Simulation summary

compound & space group & system & method & remark & top optical phonon [cm-1] \\
\hline
ordered Cs$_{0.2}$K$_{0.8}$Cl & Immm, orthorhombic & cell parameters taken from CsRb$_{4}$Cl$_{5}$ & r2SCAN & without LO-TO splitting & 158 \\
ScLaSi$_{2}$ & Amm2, orthorhombic & - & HSE12 & without LO-TO splitting & 358 \\
BaSrAuSb & F$\bar{4}$3m, cubic & - & LDA & without LO-TO splitting & 117 \\
In4PAsSb2 & P3m1 & - & r2SCAN & without LO-TO splitting & 302 \\
ordered Al$_{2}$Se$_{1.5}$S$_{1.5}$ & Cm, monoclinic & +1% uniaxial strain parallel to [001] & r²SCAN+D3(BJ) & without LO-TO splitting & 513 \\
CaRh$_{3}$SnGe & P$\bar{6}$m2, hexagonal & - & PBEsol & without LO-TO splitting & 275 \\
PtAu$_{5}$ & C2/m, monoclinic & P = 12 GPa & r2SCAN & without LO-TO splitting & 182 \\
ordered PbHg$_{2}$S$_{0.5}$Te$_{2.5}$ & P3m1, trigonal & - & PET-OMAD-S (machine-learned potential) & without LO-TO splitting & 182 \\